Calculated properties

Formula & Case & Method & Remark & Result \\
\hline
α-Al$_{2}$O$_{3}$ (0001), clean surface & etch step CH3Cl(g) → CH3 (on 1 O) + Cl (on 1 Al) (CH3Cl breaking its C-Cl bond), 1.37 nm² cell & rev-vdW-DF2//r2SCAN+rVV10 & not checked against measurements & reaction barrier with respect to the adsorbed reactant 1.08 eV; energy of the transition state relative to the isolated reactants 0.24 eV; reverse activation energy 1.91 eV \\
the reaction Si3H8* → SiH3SiH2* + SiH3* on Si-terminated Mo3Si(110) & - & r2SCAN+rVV10//rev-vdW-DF2 & the same calculation in rev-vdW-DF2 missed its lab check; an earlier saddle may be higher; it probably has a faster way to split & E$_{a}$ from the adsorbed reactant 0.47 eV; transition-state energy relative to the gas-phase reactant -1.78 eV \\
gaseous [Mo(NH2)4]2 & - & PBE0-D3(BJ) & - & electric dipole moment 0.62 D; highest occupied molecular orbital eigenvalue, ε$_{HOMO}$ -4.90 eV; computed energy difference between the LUMO and the HOMO 3.59 eV; zero-point vibrational energy (ZPVE) 559.0 kJ/mol; standard absolute molar entropy, 298 K 508 J/(mol K); harmonic frequency of the strongest IR band 641 cm^-1 \\
F⁻-promoted hydrolytic cleavage of the Si–N bond of Si(NH$_{2}$)$_{3}$-NHSiH$_{3}$ (a cluster representing silicon nitride) in water & 3 further explicit waters, etchant at 1 mol/L, associative path & r2SCAN-D4/SMD//B3LYP-D4 & this method missed its lab check; the change with temperature is unreliable; ωB97M-V's Si-N barriers are far below those from measured etch rates & lg(k/s⁻¹) per bond from Eyring theory at 80 °C and c(etchant) = 1 mol/L 0.7 \\
InGaZnO$_{4}$ in a low-density amorphous state at 4.75 g/cm³ & O atom (bonded to 1 In and 2 Ga; 3.46 Å from the defect) at an O vacancy holding one H (charge -1; as H on metal; the missing O was bonded to 2 In and 1 Ga; nearest metals Ga at 1.7 Å, In at 2.6 Å, Ga at 3.2 Å, Zn at 3.3 Å and In at 3.5 Å) & r²SCAN & such values missed their lab check; a learned potential made the glass; it may ionize in a larger cell; metals trap two of the electrons, and in HSE06 such forms are almost never as stable as charge +1 & ¹⁷O quadrupole coupling constant (C_Q) 4.67 MHz; electric field gradient asymmetry parameter 0.30 \\
amorphous indium gallium zinc oxide with an atomic ratio of In:Ga:Zn = 1:2:1 & O atom (bonded to 1 In and 2 Ga at 1.83 to 2.18 Å), defect-free, quenched sample 3 & r²SCAN & such values missed their lab check; a learned potential made the glass & ¹⁷O quadrupole coupling constant (C_Q) 5.25 MHz; electric field gradient asymmetry parameter 0.30 \\
an isolated pair of neutral Sb and Os atoms & lowest electronic state found, relative to the separate atoms & scalar-relativistic CCSD(T) & not checked against measurements; lacks spin-orbit coupling, which matters here & interaction potential at an internuclear distance of 1.1 Å 196.6 eV; interaction potential at an internuclear distance of 1.2 Å 127.4 eV; interaction potential at an internuclear distance of 1.3 Å 82.90 eV; interaction potential at an internuclear distance of 1.4 Å 53.22 eV; interaction potential at an internuclear distance of 1.5 Å 33.97 eV; interaction potential at an internuclear distance of 1.6 Å 20.78 eV \\
B-doped Σ3 (111)[1$\bar{1}$0] symmetric tilt grain boundary of fcc Ir & one solute atom per 0.77 nm² & PBEsol & only its sign in r2SCAN was checked against measurements & Rice-Wang change in work of separation per solute atom, solute at its most stable site on either fracture surface (negative if embrittling) -1.30 eV \\
2×1-reconstructed Si(100) slab with both atoms of every dimer singly Cl-terminated & C atom (in C4H10Ga; bonded to 3 H and C; one of 2 alike) of reacted GaEt3 (split into C4H10ClGa (with Cl from the slab, with no bond to the surface) and C2H5 (on Si)), coverage 0.85 per nm² & r2SCAN on r2SCAN+rVV10 geometries & other products may be lower & ground-state q$_{Bader}$(C) 0.01 e; Bader charge on C in the core-hole state, including the charge of the hole -1.12 e; ΔN$_{Bader}$ of the adsorbate (core-hole state minus ground state, overestimates charge transfer) 0.11; peak-to-peak variation of the initial-state carbon 1s shift among like atoms 0.08 eV \\
porous low-k organosilicate glass (SiCOH) with two methyl groups per three Si atoms (simulated as Si$_{27}$C$_{18}$O$_{45}$H$_{54}$) & reaction Si-O + HBr → Si-Br + H-O of one molecule with one Si-O bond, at one 1.64 Å bond picked for a low transition state, with the attacked Si bonded to 3 O and 1 C, and the leaving O to 2 Si at an angle of 128° to the bond & PBE0-D3(BJ) on r2SCAN+rVV10 geometries & the glass is a bond-switching model & computed HOMO–LUMO gap at Γ of the initial molecule-free cell 7.82 eV; computed cell bandgap at the Γ point with the molecule adjacent, prior to reaction 7.54 eV; computed E$_{g}$(Γ) at the transition state 6.40 eV; computed supercell band gap at Γ in the product state 7.38 eV \\
α-cristobalite SiO2(101) with 4.9 single silanols per nm² & C atom (bonded to 3 H and Al; one of 5 alike) of intact adsorbed Al2Me6, coverage 0.61 per nm² & HSE06 ΔSCF on r2SCAN+rVV10 geometries & its lab check passed, but had no case like this; partly dissociated, with a bond stretched by over 18% & C 1s XPS peak position on a binding-energy scale zeroed at the adsorbate-free surface's vacuum level and calibrated with one measured line 288.73 eV \\
gaseous ZnMe(OtBu) & name: (tert-butoxo)(methyl)zinc & ωB97M-V//ωB97X-D3(BJ) & - & change in cation energy upon geometry optimization from the neutral structure -0.37 eV \\